* cubic Mo (Im-3m), randomly located hydrogen interstitial defects (H_i), 12.0 defects per 100 lattice sites: LDA on PBEsol geometries electronic density of states at the Fermi energy, N(E_F) 0.70 states/(eV atom)
* amorphous multicomponent oxide with In, Ga and Zn cations in a mole ratio of 2:1:1, O atom (neighbours Ga at 1.84 Å (which has 4 O), In at 2.15 Å (5 O), In at 2.16 Å (6 O); 3.11 Å from the defect) at an O vacancy holding one H (charge -1; as H on metal; the missing O was bonded to 2 In and 1 Ga; nearest metals Ga at 1.5 Å, In at 1.7 Å, In at 2.3 Å, Ga at 3.8 Å and In at 3.9 Å): HSE06 on r²SCAN geometries (remark: such values missed their lab check; a learned potential made the glass; metals trap two of the electrons, and in HSE06 such forms are almost never as stable as charge +1) C_Q(¹⁷O) -4.13 MHz, quadrupole asymmetry parameter η 0.80
* amorphous multicomponent oxide with In, Ga and Zn cations in a mole ratio of 2:2:1, O atom (bonded to 2 In and 1 Ga; 3.88 Å from the defect) at interstitial H (charge -1; as a hydroxyl; nearest metals Ga at 2.5 Å, In at 2.7 Å, Ga at 3.2 Å, In at 3.2 Å and Ga at 3.5 Å): r²SCAN (remark: not checked against measurements; a learned potential made the glass; it may ionize in a larger cell; metals trap two of the electrons, and in HSE06 such forms are almost never as stable as charge +1; includes a lasting rearrangement of the glass; without the cell's charged background, about 0.2 eV higher per unit of positive charge; with the core hole its sign may differ) O 1s binding energy shift in the initial-state approximation, relative to the O mean in the pristine film 0.04 eV, initial-state ΔBE(O 1s) vs. the same atom without the defect -0.22 eV
* the gas-phase reaction CH3C(O)NCH2 → CH3CO + CH2N: a collision-limit estimate on ωB97M(2)//PBE0-D3(BJ) with Lindemann falloff (remark: not checked against measurements) log10(k_max / s⁻¹) at 300 °C in 100 Pa N2, with k_max an upper bound on the rate constant -9.5
* reaction Co(CO)4* → Co(CO)3* + CO* on Si-terminated CoSi2(111) precovered with 3.6 CO per nm², 1.12 nm² surface supercell: harmonic transition-state theory on optB88-vdW//rev-vdW-DF2 (remark: the same calculation in rev-vdW-DF2 missed its lab check on clean surfaces' barriers; the barrier may be far too high, as the top wasn't joined to the reactant; no saddle, as the path falls straight to the products; may be too fast, as any rise to the separated fragments isn't counted) log10(k_f/s⁻¹) at 200 °C 10.8, log10(k_f/s⁻¹) at 300 °C 11.2, log10(k_f/s⁻¹) at 400 °C 11.4, log10 of the unblocked reaction probability per gas-surface encounter at 300 °C (no blocking by the layer) 0.0
* a 6-atom Ti cluster on monolayer h-BN, unreacted with the surface: GGA-PBEsol (remark: the same calculation in r2SCAN+rVV10 missed its lab check) energy of the heaped or upright form less the flat-lying form -0.78 eV
* bare anatase TiO2 (101) slab, reaction Ti* + 2 Al(CH3)3(g) → [2 Al in Ti's place, with 2 CH3 adsorbed]* + Ti(CH3)4(g) at a top Ti atom (originally bonded to 5 O), surface unit cell of 1.55 nm²: HSE06-D3(BJ)//r²SCAN+rVV10 (remark: not checked against measurements; a state may be metastable) conversion reaction energy -1.46 eV
* reaction in which HO2⁻ in water oxidizes the silicon–silicon bond of the Si model cluster Si(OH)2F-SiH3, extra explicit H2O: 3, etchant: 1 mol/L, reaction type: multistep oxidation: PBE0-D3(BJ)/SMD//B3LYP-D4 (remark: this method missed its lab check; the change with temperature is unreliable) log10 of the Eyring rate constant per bond (s⁻¹) at 80 °C and 1 M etchant 8.0